Calculated properties

With r2SCAN+D3(BJ), we obtain for a Ga<sub>i</sub>[0] center in InGa<sub>5</sub>P<sub>4</sub>As<sub>2</sub> in C222 (24-atom cell, from the pure elements) a formation energy of 3.87 eV. With DFT-PBEsol, we obtain for Nb<sub>5</sub>Mo (110) in P4/mmm (6.9 Å film) a surface energy of 2.51 J/m2. With SOGGA, we obtain for RhCo (10-10) in P-3m1 (6.8 Å film) a magnetic moment of 0.90 μB/atom. With HISS+SOC, we obtain for the (001) surface of WTiO4 in P21 (5.1 Å film) a theoretical band gap of 1.67 eV. With DFT-PBEsol, we obtain for the (100) surface of Sc6Zr2O in C2/m (11.6 Å film) a surface energy of 1.48 J/m2. With DFT-PBEsol, we obtain for a Ga<sub>In</sub> center (site 2 of 2) in In<sub>2</sub>Al<sub>3</sub>BAs<sub>6</sub> in Cm (1 in 6) a substitution energy of -0.42 eV. With hybrid DFT (HSE06), we obtain for a V<sub>Sr</sub>[0] center in SrCo<sub>3</sub>B<sub>2</sub> in P6/mmm (36-atom cell, from the pure elements) (remark: doubtful: it includes the strain energy of another functional's geometry) a formation energy of -0.37 eV. Calculations on a neutral C interstitial in ScPtZn in P31m (27-atom cell, from the pure elements) with MACE-MPA-0 (machine-learned potential) yield a formation energy of 1.43 eV.